Calculated properties

Within r2SCAN-D4 geometry with tabulated atomic radii, Mg-substituted CHA-type AlPO4 in the H-form is found to have a limiting pore diameter of 3.4 Å.
Zn-substituted CHA-type AlAsO4 in the H-form was studied in r2SCAN-D4 geometry with tabulated atomic radii, where its limiting pore diameter equals 3.0 Å.